| formula | space group | system | method | remark | result |
|---|---|---|---|---|---|
| silicon (Si) | - | aluminum interstitial, charge +2, spin 1/2, about Td symmetry, nucleus: Si with 4 Si at 2.35 to 2.36 Å, 4.73 Å from the atom with the most spin, mean of 4 alike | hybrid DFT (HSE06) | - | net spin on the atom (in its Voronoi cell) 0.001 electrons; net s spin on the atom (in its PAW sphere) 0.001 electrons |
| 4H-silicon carbide | P6<sub>3</sub>mc | platinum interstitial, overall spin moment 1 μB when the defect charge is +1, 0 μB when it is 0 | DD-r2SCAN | such values missed their lab check | vertical emission energy if radiative (electron capture at charge +1) 1.56 eV; vertical photoionization energy (electron release from charge 0) 2.74 eV; vertical emission energy if radiative (hole capture at charge 0) 0.77 eV; vertical photoionization energy (hole release from charge +1) 1.95 eV |
| β-Si3N4 | P63/m | Mn on Si's site, charge -1, spin 2, about Cs symmetry, nucleus: N with 2 Si at 1.69 Å and 1 Mn at 1.89 Å, 1.89 Å from the atom with the most spin | r2SCAN on HSE06 geometries | - | quadrupole coupling eQVzz/h of ¹⁴N -1.69 MHz; net spin on the atom (in its Voronoi cell) 0.068 electrons |
| C<sub>2</sub>H<sub>4</sub> adsorbed on Ir(111) already carrying 3.9 CO adsorbates per square nanometre | - | 1.03 nm² of surface per periodic cell | optB88-vdW//rev-vdW-DF2 | the same calculation in rev-vdW-DF2 missed its lab check on clean surfaces | adsorption energy (negative if bound) -1.14 eV; change in adsorption energy from the clean surface (positive if weaker) 0.21 eV |
| CHCHCHCC* → CHCHCH* + C2* on Al-terminated RuAl(100) | - | - | optB88-vdW//rev-vdW-DF2 | the same calculation in rev-vdW-DF2 missed its lab check; the barrier may be too low, as DFT didn't follow the whole path | activation barrier from the adsorbed reactant 1.08 eV |
| gas-phase reaction Mg(NiPr2)2 → Mg(NHiPr)(NiPr2) + propene | - | - | ωB97M(2)//PBE0-D3(BJ) | not checked against measurements | reaction enthalpy at 298 K 80.7 kJ/mol |
| C dangling bond (three Si back bonds) near the interface of SiO<sub>2</sub> with the polar faces of 4H-SiC | - | 0.8 Å into the 4H-SiC from interface 2, the C face, (000-1), of 4H-SiC against SiO2, total charge -1, reaction: C-H + H in a bond of the channel → bare C + H2 | DFT (r2SCAN) | one path at one site in one model; the bonds that change differ from those named; an end point may not be fully relaxed; a higher saddle may be missing; more than one step, with one saddle converged; the reactants have a lower arrangement; the same calculation in HSE06 missed its lab check | forward barrier 0.55 eV |
| cubic cobalt disilicide (CoSi<sub>2</sub>) | Fm-3m | CaF2-type, uniaxial tensile stress along [100] superimposed on a fixed hydrostatic pressure of 4 GPa, other stresses relaxed, stress and strain measured from the pressurized state | DFT (r2SCAN) | run without spin, though a magnetic state lies lower at the highest stress | strain enthalpy (at 1% tensile strain) 0.6 meV/atom; strain enthalpy (at 2.5% tensile strain) 3.3 meV/atom; strain enthalpy (at 5% tensile strain) 12.5 meV/atom; strain enthalpy (at 7.5% tensile strain) 26.9 meV/atom; strain enthalpy (at 10% tensile strain) 45.7 meV/atom; strain enthalpy (at 12.5% tensile strain) 68.4 meV/atom |
| amorphous Al2O3 with 7.2 OH per nm² | - | reaction Ru(tmm)(CO)3 → Ru(tmm)(CO)2* + CO (Ru(tmm)(CO)3 = tricarbonyl(trimethylenemethane)ruthenium) at a full inhibitor layer of acetic acid (bound by AcOH + OH* → C2H3O2* + H2O; 5.4 per nm²), 1.11 nm² cell | ωB97M-V//r2SCAN+rVV10 | not checked against measurements; a surface atom is drawn up, over an unknown barrier; one patch of a glass that a learned potential made; the reference layer relaxed to a lower form; the slab has a lower form | reaction energy (from the separated reactants to the adsorbed products) 1.45 eV; reaction energy (from the separated reactants to the separated products) 1.62 eV |
| Cl_O substitutional defect in an Mo(110)/amorphous Al<sub>2</sub>O<sub>3</sub>/Mo(110) metal-insulator-metal stack | - | 1.8 Å from the outermost atomic plane of the electrode at interface 1, coordinated by 1 Al and 3 Mo, 8.9×10¹³ cm⁻² | DFT (PBEsol) | one site in one model; includes another atom's leaving its site; includes a wider rearrangement of the stack; not checked against measurements | formation energy at the electrode's Fermi level (against Cl2 molecules and O2 molecules) 2.87 eV |
| Al(C<sub>2</sub>H<sub>5</sub>)I* → AlI* + C<sub>2</sub>H<sub>5</sub>* on Al/Sc-terminated Al<sub>3</sub>Sc(111) | - | - | r2SCAN+rVV10//rev-vdW-DF2 | this method puts whole depositions too far uphill | reaction energy (each species adsorbed separately) 0.19 eV |
| gas-phase reaction SiCl → Si + Cl | - | - | a collision-limit estimate on ωB97M-V//PBE0-D3(BJ) | not checked against measurements | log10 of an upper bound on the high-pressure rate constant in s⁻¹ (200 °C) -32.9; log10 of an upper bound on the high-pressure rate constant in s⁻¹ (300 °C) -24.6; log10 of an upper bound on the high-pressure rate constant in s⁻¹ (400 °C) -18.7 |
| non-crystalline Ga-Zn oxide of metal composition Ga:Zn = 5:1 | - | O atom (bonded to 3 Ga at 1.82 to 1.94 Å), quenched structure 2, no defects | LAK on r2SCAN geometries | such values missed their lab check; a learned potential made the glass | quadrupole coupling C_Q of ¹⁷O 4.39 MHz |
| nonpolar o-phase (Pbcn) HfO<sub>2</sub> (100) film with 8 layers of metal ions and vacuum on both sides | - | indices defined for lattice constants 4.9, 5.7, 5.2 Å, nothing adsorbed | PBEsol on r2SCAN+rVV10 geometries | not checked against measurements | surface energy (mean of both faces) 1.93 J/m2; energy relative to the bulk monoclinic (P21/c) phase 580.4 meV per cation; energy of the crystal that it was cut from relative to the bulk monoclinic (P21/c) phase 133.1 meV per cation; magnitude of the difference between its faces' vacuum levels 0.00 eV |
| bare Cu(100) | - | ordered monolayer of the amine C8H19N (R-NH2 → RNH2*, R = octyl) | BEEF-vdW on rev-vdW-DF2 geometries | not checked against measurements; a small difference, which magnifies errors; at one density or more, not every molecule is bonded to the surface | reaction energy per added molecule (on going from 3.94 to 4.51 per nm², negative if favourable) -2.1 eV; reaction energy per added molecule (on going from 4.51 to 5.26 per nm², negative if favourable) 0.3 eV |
| non-crystalline In-Ga oxide of metal composition In:Ga = 1:1 | - | In atom (bonded to 5 O; 3.85 Å from the defect) at an O vacancy (charge 0; the missing O was bonded to 2 In and 1 Ga; nearest metals Ga at 1.5 Å, In at 1.7 Å, In at 2.7 Å, Ga at 3.1 Å and Ga at 3.2 Å) | DFT (r2SCAN) | such values missed their lab check, which had only other elements; a learned potential made the glass | quadrupole coupling C_Q of ¹¹⁵In -188 MHz; field-gradient asymmetry η 0.85 |
| substitutional Rh on the Ru site in amorphous Ru<sub>50</sub>Ta<sub>50</sub> | - | unweighted average over sites | DFT (r2SCAN) | not checked against measurements; a learned potential made the glass; only 2 sites gave a value; sites were chosen for an easy hop of the host's atom | binding energy to a neighbouring Ru vacancy (positive if they attract) 0.07 eV; barrier to hop into a neighbouring Ru vacancy 0.69 eV |
| orthorhombic NbVP | Pnma | r2SCAN-relaxed structure, b < a < c | hybrid DFT (HSE06) | - | product ρλ of resistivity and mean free path (constant mean free path, along a) 10.0 ×10⁻¹⁶ Ω m²; product ρλ of resistivity and mean free path (constant mean free path, along b) 12.3 ×10⁻¹⁶ Ω m²; product ρλ of resistivity and mean free path (constant mean free path, along c) 13.8 ×10⁻¹⁶ Ω m²; product ρλ of resistivity and mean free path (constant mean free path, from the conductivity's mean over directions) 11.8 ×10⁻¹⁶ Ω m² |
| the gas-phase reaction SiH3Me + HF → SiH3F + CH4 | - | - | CCSD(T)//PBE0-D3(BJ) | not checked against measurements; the barrier from the reactants' complex may be much higher | activation enthalpy at 298 K (one step, from separated reactants) 158.2 kJ/mol |
| gas-phase dissociative ionization e⁻ + Si(NMe2)3 → Si(NMe2)2⁺ + NMe2 + 2 e⁻ | - | - | r2SCAN-D4//ωB97X-D3(BJ) | not checked against measurements | thermochemical threshold energy at 0 K 9.26 eV |
| first transition state in the aqueous cleavage of the Si-C bond of Si(OH)2F-CH2SiH3 (a cluster model of SiC or SiCO) by water | - | 3 further explicit waters, in pure water, associative path; at this point: Si-O forms and 3 H transfers | B3LYP-D4/C-PCM | - | Si-C distance (bond to the leaving group) 1.882 Å; magnitude of the imaginary frequency 548 cm-1; Si-O distance (forming bond) 1.784 Å; angle between the forming bond and the bond to the leaving group 92 degrees |
| gas-phase dissociative electron attachment e⁻ + Sn(vinyl) → Sn⁻ + C2H3 | - | - | ωB97M-V//ωB97X-D3(BJ) | not checked against measurements | thermochemical threshold energy at 0 K 1.54 eV |
| Al(CH<sub>3</sub>)<sub>2</sub>Cl* → Al(CH<sub>3</sub>)<sub>2</sub>* + Cl* on Al-terminated θ-CuAl<sub>2</sub>(001) with 21.9 Cu/nm² preadsorbed | - | 1.46 nm² of surface per periodic cell | r2SCAN+rVV10//rev-vdW-DF2 | the same calculation in rev-vdW-DF2 missed its lab check on clean surfaces' barriers; the layer has a lower arrangement that the search missed; the barrier may be too high, as the path starts above the reactants' lowest state; the surface itself rearranges; counts from the reactant's rearranged layer; the top may be too high, as its layer is in a higher form than the reactant's; the layer is metastable | energy of the transition state relative to the gas-phase reactant -1.95 eV; energy of the transition state less that on the clean surface, both relative to the gas -1.02 eV |
| Mo((CH3)3CN)2(N(CH3)2) adsorbed on Mo(111) | - | - | optB88-vdW//rev-vdW-DF2 | the same calculation in rev-vdW-DF2 missed its lab check | formation energy (against Mo(s), CH4(g), NH3(g) and H2(g)) 3.11 eV |